Computed values

At the DFT-r2SCAN level, K2CP2 [C2/m] shows a mean atomic volume of 29.1 A^3/atom.